Computed values

compound, symmetry, system, theory, remark, result
beta-trisilicon tetranitride, "P6_3/m, no. 176", "Ir_i defect, M_tot = 2 μ_B at q = +1, M_tot = 1 μ_B at q = 0", DFT-HSE06, -, (+/0) CTL above the VBM 3.12 eV; (+/0) CTL below the CBM 2.65 eV
single magnesium adatom on suspended monolayer SnS2 (1T polytype) without defects, -, as adsorbed, r2SCAN+rVV10, -, Bader charge on the Mg atom 1.67 e; local magnetic moment on the Mg atom from Hirshfeld partitioning 0.00 μB; N↑ − N↓ 0 μB; shortest Mg–S distance d_min 2.41 Å
rupture of the Si–F bond on acid (H3O⁺) hydrolysis of Si(OH)3-F in water, -, "3 added explicit waters, c(etchant) = 1 mol/L, along the associative path", ωB97M-V/SMD//B3LYP-D4, "this method missed its lab check; the change with temperature is unreliable; probably too high, as the hydronium must stay beside the bond", Gibbs free energy barrier at 80 °C (largest rise from the reactants or any preceding minimum) 108.7 kJ mol⁻¹; log10(k_Eyring/s⁻¹) per bond at 80 °C with 1 mol/L etchant -3.2; Gibbs free energy barrier at 160 °C (largest rise from the reactants or any preceding minimum) 124.4 kJ mol⁻¹; log10(k_Eyring/s⁻¹) per bond at 160 °C with 1 mol/L etchant -2.0
underdense amorphous InGaZnO4 of density 5.53 g/cm³, -, "O atom (bonded to 2 In and 2 Zn at 1.90 to 2.33 Å), pristine, quenched model 6", r2SCAN with semicore states, such values missed their lab check; a learned potential made the glass, NQCC C_Q for ¹⁷O 2.36 MHz
"lanthanum and germanium co-doped monoclinic Hf0.5Zr0.5O2 (P21/c) on 12.5% and 6.25% of cation sites respectively, with 3.12% of O sites vacant for charge compensation", -, "0 GPa, Hf13Zr13La4Ge2O62 quasirandom supercell, single configuration", r2SCAN+rVV10, not checked against measurements, shortest axis of the pseudocubic unit cell 5.165 Å; b_pc (a_pc ≤ b_pc ≤ c_pc) 5.208 Å; longest pseudocubic lattice parameter 5.320 Å
a shorted capacitor of wurtzite Al0.67Sc0.33N (0001) between Ti-ended TiN(111) electrodes, -, "8 cation planes thick, ordered alloy with zigzag chains of the rarer cation, at -1% biaxial strain, rock-salt TiN strained to fit the film, abrupt single-domain model", r2SCAN+rVV10, not checked against measurements, principal strain ε_min of the electrode constrained to the film lattice (negative if compressive) -6.5 %; higher principal epitaxial strain of the electrode on the film (tensile positive) -6.1 %
the reaction Mo(N(CH3)2)2* → Mo(CH3NCH2)(N(CH3)2)* + H* on Si-terminated hexagonal MoSi2(10-11), -, -, r2SCAN+rVV10//rev-vdW-DF2, this method puts whole depositions too far uphill, "energy change of the surface reaction, each species adsorbed on its own -0.13 eV"
gaseous ReI4⁺, -, "triplet, cation of: rhenium tetraiodide", ωB97X-D3(BJ), -, Hirshfeld charge of the rhenium atom 0.23 e; net charge on each I atom from Hirshfeld population analysis 0.19 e; unpaired spin population on rhenium from Hirshfeld analysis 1.30; Hirshfeld spin population on each I atom 0.17
gaseous AlH(NHtBu)⁻, -, "singlet, anion of: (tert-butylamido)hydridoaluminium", ωB97X-D3(BJ), -, Al–H interatomic distance (central atom to ligand) 1.705 Å; Al–N interatomic distance 1.861 Å; ∠H–Al–N 98 °
"amorphous mixed oxide of indium, gallium and zinc in the atomic proportions 2:1:1", -, "O atom (bonded to 2 In and 2 Zn at 2.07 to 2.18 Å), pristine, quenched model 5", HSE06 on r2SCAN geometries, such values missed their lab check; a learned potential made the glass, NQCC C_Q for ¹⁷O -3.61 MHz
α-cristobalite SiO2(101) with 4.9 single silanols per nm², -, "band of the Mo-N stretch of N bonded to two C and Mo (mixed with the rock of CH3 bonded to C; skeletal bend at Mo bonded to three N and O; one mode per cell) at the reacting site after the step O-H* + Mo(NtBu)2(NMe2)2 → O-Mo(NtBu)2(NMe2)* + HNMe2, 1.6 nm² cell", r2SCAN+rVV10, such values missed their lab check in r2SCAN+rVV10; the product may have lower forms, ω_harm 591 cm⁻¹; harmonic frequency with H replaced by D 534 cm⁻¹
hcp Ru (10-13)[1-210] symmetrical tilt grain boundary containing Co, -, "on Ru sites, solute coverage 1.5 atoms/nm²", DFT-PBEsol, the functionals differ on the solute's moment, Co impurity moment 0.36 μB
Cl replacing Ti at the (131) twin boundary in C54-phase TiSi2, -, "one solute atom per 0.73 nm², Miller indices for the setting with short a, intermediate b and long c", RPBE, not checked against measurements; the solute relaxes over 1 Å off that site, "minimum segregation energy over all sites, relative to a substitutional site in bulk TiSi2 (negative if bound) -1.21 eV"
polar o-HfO2 with 6.25% of the cations replaced by Lu and 1.56% of the O sites left vacant as compensation, -, "0 GPa, Hf30Lu2O63 quasirandom supercell, single configuration", r2SCAN+rVV10, -, mass density 10.438 g/cm3; effective polar phonon frequency 307 cm⁻¹
copper, "Fm-3m, no. 225", "interstitial B paired with Al substituting for Cu, 4.06 Å pair in a 108-site cell, 1 host atom common to both first shells, B–Cu coordination number 6", PBEsol on rescaled r2SCAN geometries, not checked against measurements; the lone B has another site of nearly the same energy; may not be converged with the k-mesh, E_b (positive if bound) 0.002 eV
gaseous c-Si6H12⁺, -, "doublet, cation of: cyclohexasilane", ωB97X-D3(BJ), -, shortest Si–H bond 1.478 Å; length of the longest Si–H bond 1.488 Å; Si-Si bond length (min.) 2.337 Å; longest Si–Si bond 2.427 Å
Σ13 (431)[-111] symmetric tilt grain boundary in diamond-cubic Ge, -, -, DFT-HSE06, not checked against measurements, grain boundary energy 0.507 J/m^2
aqueous oxidation of the Ge-Ge bond of GeH2(GeH3)-GeH3 (a cluster model of germanium) by H2O2 with NH3, -, "3 extra waters included explicitly, relative to the preassociated etchant at 1 M, single-step oxidation path", ωB97M-V/C-PCM//B3LYP-D4, "this method missed its lab check; probably too high, as this functional overestimates saddles with a long O-O bond", "Gibbs energy of the transition state relative to the separated reactants (2 Ge-O bonds form, Ge-Ge breaks and O-O breaks, 25 °C) 151.3 kJ/mol"
monoclinic ZrO2, P21/c, "Tc on Zr's site, in its lowest form at each charge", DFT-r2SCAN, the supercell may bias an open shell's anisotropy; not checked against measurements, "P_min (q = 0), lowest principal value of the elastic dipole tensor P_ij (P > 0 for expansion) -9.0 eV; median of the three elastic dipole tensor eigenvalues for the defect with charge 0 (positive when the crystal tends to expand) -1.3 eV; highest principal component of the elastic dipole tensor, P_max (charge state 0, positive for expansion of the host) 2.4 eV"
decomposition of surface-bound P2 to 2 surface-bound phosphorus atoms on the Ir(211) facet, -, -, harmonic transition-state theory on rev-vdW-DF2, this method missed its lab check on barriers, "common logarithm of the rate constant of the back reaction in s⁻¹ per site, at 300 °C and unit coverages -0.5"
Si2N2O, Cmc21, "Cu on Si's site, in its lowest form at each charge", DD-r2SCAN, not checked against measurements, (−/2−) CTL above the VBM 3.34 eV; rate of change with pressure of E_T − E_V for the (-1/-2) level 36 meV/GPa; pressure coefficient of E_C − ε(-1/-2) 27 meV/GPa
C54 titanium digermanide, "Fddd, no. 70", "r2SCAN-relaxed structure, a < b < c", r2SCAN + Boltzmann transport with a constant mean free path, not checked against measurements, "orbital MR (B ⊥ I, Bλ = 100 T nm, three-axis average) 0.73 %; orbital MR (B ⊥ I, Bλ = 1000 T nm, three-axis average) 27 %; longitudinal orbital magnetoresistance Δρ/ρ at Bℓ = 100 T nm, averaged over three axes 0.33 %; longitudinal orbital magnetoresistance Δρ/ρ at Bℓ = 1000 T nm, averaged over three axes 11 %"
gas-phase reaction MoH2Cp2 → MoHCp2 + H, -, -, PBE0-D3(BJ), not checked against measurements, "Δ_rH(298 K) 269.0 kJ mol⁻¹; ΔS_rxn (298 K, 1 bar) 125 J/(mol K)"
Rh(111) (clean surface), -, "Cl atom (bonded to 3 Rh of the surface) of reacted NbCl5 (split into Cl4Nb (on Rh) and Cl (on Rh)), adsorbed at a surface density of 1.01 × 10¹⁴ per cm²", r2SCAN ΔSCF on r2SCAN+rVV10 geometries, not checked against measurements; other products may be lower, "core-level shift (CLS) of Cl 2p3/2, after addition of the surface's pre-adsorption work function, with respect to the mean over the distinct Cl atoms bound to Nb in the free NbCl5 molecule -2.12 eV; initial-state part of the Cl 2p3/2 shift (relative to Cl bonded to Nb in gaseous NbCl5, the mean over its unlike such atoms, after adding the adsorbate-free surface's work function) 0.67 eV; final-state (screening) part of the Cl 2p3/2 shift (relative to Cl bonded to Nb in gaseous NbCl5, the mean over its unlike such atoms, after adding the adsorbate-free surface's work function) -2.79 eV"
dissociation of adsorbed Co(CH3NC(CH3)NCH2) into Co* and CH3NC(CH3)NCH2* on Co(0001), -, -, harmonic transition-state theory on rev-vdW-DF2, this method missed its lab check on barriers, "log10 of the rate constant of the forward reaction in s⁻¹ at 200 °C 6.5; log10 of the rate constant of the forward reaction in s⁻¹ at 300 °C 7.5; log10 of the rate constant of the forward reaction in s⁻¹ at 400 °C 8.2; common logarithm of the rate constant of the back reaction in s⁻¹ per site, at 300 °C and unit coverages 10.1"
the reaction SiCl2CH3* → CH3* + SiCl2* on Si-terminated NbSi2(10-12), -, -, rev-vdW-DF2, -, "C–Si distance in the transition state, breaking bond 2.25 Å; magnitude of the TS imaginary frequency with the slab atoms held fixed 233 cm⁻¹; net Bader charge on the adsorbate in the activated complex -0.68 e; E_ZPE(TS) − E_ZPE(IS) -0.04 eV"
the reaction PF* → F* + P* on Si-terminated MnP-type RhSi(011) (axes b < a < c), -, -, r2SCAN+rVV10//rev-vdW-DF2, the same calculation in rev-vdW-DF2 missed its lab check, activation barrier relative to the adsorbed reactant 0.48 eV
TiAlN2, "I4_1/amd, no. 141", "manganese diffusion via vacancies, alloy with ordered site occupancy, diffusing atom at a N lattice site, forming a pair with a missing N atom", PBEsol on r2SCAN geometries, not checked against measurements; a lower path may be missing; activation energies built on it missed their lab check, "E_m (3D) 3.03 eV; E_saddle,max (solute hops) − E_min (solute–vacancy pair) 3.03 eV"
binding of the C2H3O3⁻ anion to [Zn(H2O)6]²⁺ yielding [Zn(C2H3O3)(H2O)4]⁺ + 2 H2O in water, -, "ligand, in any protonation state: glycolate", PBE0-D3(BJ)/SMD//B3LYP-D4 with 12 explicit outer waters, the same calculation in ωB97M-V/SMD missed its lab check; the method's mean absolute error on like measurements is 2.2 log units, base-10 logarithm of the binding constant K at 25 °C 6.8
hydrogen loss from adsorbed CH3OH (CH3OH* → CH2OH* + H*) on the Ni/Si-terminated NiSi(010) slab with bulk axes b < a < c, -, -, rev-vdW-DF2, -, "C–H distance in the transition state, breaking bond 1.56 Å; magnitude of the TS imaginary frequency with the slab atoms held fixed 922 cm⁻¹; net Bader charge on the adsorbate in the activated complex -0.33 e; E_ZPE(TS) − E_ZPE(IS) -0.14 eV"
Lu-substituted wurtzite AlN (33.3% cation-site substitution), -, "(0001) thin film under +3% biaxial strain, one quasirandom Al32Lu16N48 supercell", DFT (LDA), not checked against measurements, open-circuit longitudinal sound velocity along the c axis 6.31 km s⁻¹
P substituting for Al at the metastable form of the coincidence interface of IrAl(110) with O-terminated α-quartz SiO2(0001), -, "1 solute per 1.27 nm², 10:6 surface unit cell match, twist angle 0°, SiO2 strain 1.4% and -0.6%", DFT-PBEsol, "the same calculation in r2SCAN missed its lab check; an idealized interface, with no sites tried inside the SiO2; the partner has distorted; the clean interface may be only metastable; the conductor would break within itself first; the fracture surfaces are metastable; the bare oxygen-rich face may have a lower form", "ΔW_sep per solute atom (Rice-Wang), solute on the IrAl fracture surface, negative for embrittlement -1.85 eV"